Computed values

r2SCAN+rVV10 shifted to the HSE06 gap run on C22H16Cd3N30S6 (P-1) finished: refractive index n at 40° from [100] (λ = 589 nm) = 1.76, refractive index at 589 nm in a direction 20° from the b axis = 1.84, refractive index at 38° from [001] at a wavelength of 589 nm = 1.92
r2SCAN+rVV10 shifted to the HSE06 gap run on Sn2MnBaSe4 (Cmcm) finished: n (E ∥ a, λ = 589 nm) = 4.17, b-axis refractive index at 589 nm = 3.94, index of refraction along c at a wavelength of 589 nm = 3.70
r2SCAN+rVV10 shifted to the HSE06 gap run on GaSiSe (R-3m) finished: index of refraction at 589 nm for light polarized perpendicular to the c-axis = 3.14, index of refraction along c at a wavelength of 589 nm = 3.20
r2SCAN+U shifted to the HSE06 gap run on FeMnMg14O16 (P4/mmm) finished: index of refraction at 589 nm for light polarized perpendicular to the c-axis = 1.77, index of refraction along c at a wavelength of 589 nm = 1.79
r2SCAN+rVV10 shifted to the HSE06 gap run on NaCl5 (Cm) finished: refractive index at 39° from [001] at a wavelength of 589 nm = 1.54, b-axis refractive index at 589 nm = 1.62, refractive index n at 45° from [100] (λ = 589 nm) = 2.45
r2SCAN+rVV10 shifted to the HSE06 gap run on PbK2Cl4 (Pbam) finished: n (E ∥ a, λ = 589 nm) = 1.79, b-axis refractive index at 589 nm = 1.81, index of refraction along c at a wavelength of 589 nm = 1.82
r2SCAN shifted to the HSE06 gap run on Ca2PO3N (Pnma) finished: n (E ∥ a, λ = 589 nm) = 1.87, b-axis refractive index at 589 nm = 1.82, index of refraction along c at a wavelength of 589 nm = 1.85
r2SCAN shifted to the HSE06 gap run on RaMg2S3 (Immm) finished: n (E ∥ a, λ = 589 nm) = 2.21, b-axis refractive index at 589 nm = 2.24, index of refraction along c at a wavelength of 589 nm = 2.22
r2SCAN+rVV10 shifted to the HSE06 gap run on CoY6I10 (P-1) finished: refractive index n at 6° from [100] (λ = 589 nm) = 2.07, refractive index at 589 nm in a direction 21° from the b axis = 2.46, refractive index at 34° from [001] at a wavelength of 589 nm = 2.54
r2SCAN+rVV10 shifted to the HSE06 gap run on Al2Se2IBr (Cm) finished: refractive index n at 53° from [100] (λ = 589 nm) = 2.09, b-axis refractive index at 589 nm = 2.17, refractive index at 28° from [001] at a wavelength of 589 nm = 2.23
r2SCAN shifted to the HSE06 gap run on HfSr2O4 (P42/ncm) finished: index of refraction at 589 nm for light polarized perpendicular to the c-axis = 1.91, index of refraction along c at a wavelength of 589 nm = 1.94
r2SCAN+U shifted to the HSE06 gap run on Ni3CuO4 (Cmmm) finished: n (E ∥ a, λ = 589 nm) = 2.54, b-axis refractive index at 589 nm = 2.29, index of refraction along c at a wavelength of 589 nm = 2.55
r2SCAN+rVV10 shifted to the HSE06 gap run on BaLa2Se4 (Cmcm) finished: n (E ∥ a, λ = 589 nm) = 2.67, b-axis refractive index at 589 nm = 2.65, index of refraction along c at a wavelength of 589 nm = 2.61
r2SCAN+U shifted to the HSE06 gap run on MgV4O20P4 (P1) finished: refractive index n at 12° from [100] (λ = 589 nm) = 2.01, refractive index at 39° from [001] at a wavelength of 589 nm = 2.06, refractive index at 589 nm in a direction 20° from the b axis = 2.15
r2SCAN+U shifted to the HSE06 gap run on IrFe3Sr4O12 (P4/m) finished: index of refraction at 589 nm for light polarized perpendicular to the c-axis = 3.08, index of refraction along c at a wavelength of 589 nm = 2.63
r2SCAN shifted to the HSE06 gap with spin–orbit coupling run on Bi2AcO4Br (P4/mmm) finished: index of refraction at 589 nm for light polarized perpendicular to the c-axis = 2.56, index of refraction along c at a wavelength of 589 nm = 2.28
r2SCAN+rVV10 shifted to the HSE06 gap run on Li2TlYBr6 (R3) finished: index of refraction at 589 nm for light polarized perpendicular to the c-axis = 1.99, index of refraction along c at a wavelength of 589 nm = 1.96
r2SCAN+U shifted to the HSE06 gap run on IrFeYO6 (P-31c) finished: index of refraction at 589 nm for light polarized perpendicular to the c-axis = 3.20, index of refraction along c at a wavelength of 589 nm = 3.18
r2SCAN+rVV10 shifted to the HSE06 gap run on SnHgCl2 (R-3m) finished: index of refraction at 589 nm for light polarized perpendicular to the c-axis = 2.45, index of refraction along c at a wavelength of 589 nm = 2.36
r2SCAN+rVV10 shifted to the HSE06 gap run on TlAuTc2O8 (C2/m) finished: refractive index at 4° from [001] at a wavelength of 589 nm = 2.42, refractive index nearly perpendicular to (100) at a wavelength of 589 nm = 2.98, b-axis refractive index at 589 nm = 4.77
r2SCAN shifted to the HSE06 gap run on MgSc2SnO6 (R3) finished: index of refraction at 589 nm for light polarized perpendicular to the c-axis = 1.98, index of refraction along c at a wavelength of 589 nm = 1.93
r2SCAN shifted to the HSE06 gap run on Au2YO4 (C2/c) finished: refractive index at 21° from [001] at a wavelength of 589 nm = 2.64, b-axis refractive index at 589 nm = 3.21, refractive index n at 64° from [100] (λ = 589 nm) = 3.86
r2SCAN+rVV10 shifted to the HSE06 gap run on C12H19NO3 (P1) finished: refractive index n along b* at 589 nm = 1.60, refractive index n at 6° from [100] (λ = 589 nm) = 1.67, refractive index at 7° from [001] at a wavelength of 589 nm = 1.70
r2SCAN shifted to the HSE06 gap run on AlZnF5 (Immm) finished: n (E ∥ a, λ = 589 nm) = 1.43, b-axis refractive index at 589 nm = 1.41, index of refraction along c at a wavelength of 589 nm = 1.42